Calculated properties

- GaAlN2 (Pna21), temperature: 600, bands: hse06, carriers: holes, doping: 19: strained cells' levels (r2SCAN, without spin-orbit coupling) deformation potential constant for holes 3.1 eV